Computed values

At the r2SCAN+rVV10 level, the etch step (*Si)SiI3 + I(g) → *Si• + SiI4(g) (I• breaking the last Si-Si back bond; once the site has reacted with 2 HI) on Si(100)-(2×1):H with one H on each dimer atom (in-plane supercell area: 1.18 nm2) (remark: not checked against measurements; its electronic state is in doubt; other bonds change too) shows a product desorption energy of 0.45 eV.
According to rev-vdW-DF2//r2SCAN+rVV10, the reaction O-H* + HfCp(NMe2)3 → O-Hf(C5H5)(NMe2)2* + HNMe2 (first ligand exchange) on hydroxylated monoclinic ZrO2(001), with 7.5 bridging OH per nm² (1.07 nm² cell) (remark: not checked against measurements; includes a rearrangement after desorption) has a desorption energy of the gas-phase product of -0.18 eV.
At the RPBE//r2SCAN+rVV10 level, the etch step (*Ge)(*Si)SiCl2 → the surface without it + SiCl2(g) (SiCl2 leaving; once the site has reacted with 1 HCl) on Si0.5Ge0.5(100)-(2×1), with one Cl on each dimer atom (1.22 nm² cell) (remark: r2SCAN+rVV10 missed its lab check on desorption; includes the strain of a crowded layer; one random arrangement of the alloy; the product is barely a minimum) shows a product desorption energy of -0.33 eV.
At the HSE06-D3(BJ)//r2SCAN+rVV10 with a CCSD(T) cluster correction level, the etch step (*O)2Si(OH)2 + H2O(g) + H2O(g) → (*O)Si(OH)3 + *OH + H2O(g) (H2O breaking the Si-O back bond, with a second H2O as the proton's relay) on (0001)-oriented α-quartz (SiO2) with 9.7 × 10¹⁴ geminal surface hydroxyls per cm² (lateral cell size: 1.44 nm²) (remark: not checked against measurements; a better way to the gas may need less) shows a desorption energy of the gas-phase product of 0.56 eV.
According to RPBE//r2SCAN+rVV10, the reaction O-Hf(NEt2)3* + H2O → O-Hf(NEt2)2(OH)* + HNEt2 (co-reactant's ligand exchange; following O-H* + Hf(NEt2)4 → O-Hf(NEt2)3* + HNEt2; the grafted Hf is bonded to two O of the surface) on monoclinic HfO2(-111) with hydroxyl coverages of 2.3 OH/nm² (terminal) and 2.3 OH/nm² (bridging) (1.31 nm² simulation cell) (remark: not checked against measurements; includes a rearrangement after desorption) has a desorption energy of the gaseous product of -2.36 eV.
According to HSE06-D3(BJ)//r2SCAN+rVV10, the reaction O-H* + O-Hf(NMe2)3* → (O)2Hf(NMe2)2* + HNMe2 (later ligand exchange; following O-H* + Hf(NMe2)4 → O-Hf(NMe2)3* + HNMe2; the grafted Hf is bonded to one O and one OH of the surface) on amorphous Ta2O5 with a surface OH concentration of 4.7 per nm² (1.27 nm² simulation cell) (remark: not checked against measurements; one patch of a glass that a learned potential made) has a desorption energy of the gaseous product of 1.83 eV.
According to rev-vdW-DF2//r2SCAN+rVV10, the reaction O-H* + Hf(NEtMe)4 → O-Hf(NEtMe)3* + HNEtMe (first ligand exchange) on hydroxylated alpha-Al2O3 (0001) surface with 15.3 bridging OH groups per square nanometre (1.37 nm² simulation cell) (remark: not checked against measurements; includes a rearrangement after desorption; other bonds change too) has a desorption energy of the gaseous product of -0.91 eV.
According to HSE06-D3(BJ)//r2SCAN+rVV10, the etch step *Ga + *AsH2 + HCl(g) → *Ga-Cl + AsH3(g) (HCl turning AsH2 into AsH3; once the site has reacted with 1 HCl) on GaAs(110), with one OH on each top Ga and one H on each top As (in-plane supercell area: 1.35 nm2) (remark: not checked against measurements; a better way to the gas may need less; a surface atom is also pulled from its site; the surface is metastable, as it has a lower form) has a product desorption energy of 0.26 eV.
According to RPBE//r2SCAN+rVV10, the etch step *MoI2 + *I → MoI3(g) (the Mo is an adatom, and takes I from the terrace) on Mo(110) with 3.6 I per nm² on its terrace (1.12 nm² cell) (remark: not checked against measurements; the open-shell product is less sure) has a product desorption energy of 4.26 eV.
At the rev-vdW-DF2//r2SCAN+rVV10 level, the reaction H* + H* → H2(g) (recombinative desorption; both atoms leave one Ge atom) with both atoms from the first of two neighbouring top atoms that aren't dimerised (GeH-H and GeH-H) on strained Ge(001)-2x1:H (+1.5% in-plane, negative for compression) (2.64 nm² simulation cell) (remark: not checked against measurements; includes a rearrangement after desorption) shows a desorption energy of the gaseous product of -0.12 eV.
At the RPBE//r2SCAN+rVV10 level, the etch step *NbO + *Cl → NbOCl(g) (the Nb is an adatom, and takes Cl from the terrace) on Nb(110) with 3.3×10¹⁴ Cl/cm² on its terrace (in-plane supercell area: 1.23 nm2) (remark: not checked against measurements; the open-shell product is less sure) shows a product desorption energy of 3.72 eV and a ΔE_des of the volatile product from its most stable adsorbed configuration located of 4.06 eV.
At the RPBE//r2SCAN+rVV10 level, the etch step *AlH + *H → AlH2(g) (the Al is an adatom, and takes H from the terrace) on Al(111) with 0.9×10¹⁴ H/cm² on its terrace (in-plane supercell area: 1.10 nm2) (remark: not checked against measurements; the open-shell product is less sure) shows a product desorption energy of 1.97 eV.